{"compound": "cubic LaCu₄Zn", "space_group": "F4̄3m", "method": "DFT (r2SCAN)", "per-atom electron population of the occupied La(5d) states": 3.0, "occupied La 5d band center relative to the Fermi level [eV]": -2.86, "per-atom electron population of the occupied La(4f) states": 0.2, "occupied La 4f band center relative to the Fermi level [eV]": -2.02, "per-atom electron population of the occupied Cu(3d) states": 9.7, "occupied Cu 3d band center relative to the Fermi level [eV]": -3.14}
{"compound": "tetragonal HfBi₂", "space_group": "I4/mcm", "method": "r2SCAN+rVV10", "per-atom electron population of the occupied Hf(5d) states": 3.2, "occupied Hf 5d band center relative to the Fermi level [eV]": -2.22, "per-atom electron population of the occupied Bi(6s) states": 1.7, "occupied Bi 6s band center relative to the Fermi level [eV]": -11.21, "per-atom electron population of the occupied Bi(6p) states": 3.3, "occupied Bi 6p band center relative to the Fermi level [eV]": -3.03}